Si(001)-(2×1) surface covered with adsorbed hydrogen, band of the bend of H bonded to Ge and Si (the higher in wavenumber of 2 such; one mode per cell) at the reacting site after the step H* + H* → H2(g) (with both atoms from the first of two neighbouring top atoms that aren't dimerised (SiH-H and GeH-H); each site atom also has an outer H), simulation cell of 2.4 nm² by rev-vdW-DF2 (remark: not checked against measurements; the product may have lower forms) -> I$_{IR}$ per cell (E ⊥ surface) 0.0 km/mol
a-SiO$_2$ terminated by OH at an areal density of 4.1 nm⁻², band of the bend of OH bonded to Si (mixed with the Si-O stretch of OH bonded to Si; motion of the slab's own bonds; the 4th highest in wavenumber of 4 such; one mode per cell) at the reacting site before the step O-H* + Hf(NEtMe)4 → O-Hf(NEtMe)3* + HNEtMe, simulation cell of 1.5 nm² by DFT-PBEsol (remark: not checked against measurements; one small patch, and a learned potential made the glass; less sure, as it couples to atoms that were held; rough, from few k-points) -> in-plane IR intensity per cell (x + y) 360 km/mol